When the reaction Y* + 3 CH3COOH(g) → Y vacancy holding 3 H + Y(CH3COO)3(g) at a top Y atom (originally bonded to 5 O) on bare bixbyite-type Y2O3(111) (1.94 nm² cell) is calculated with r²SCAN+rVV10 (remark: this method missed its lab check on which materials etch), the overall reaction energy per atom removed is -1.03 eV.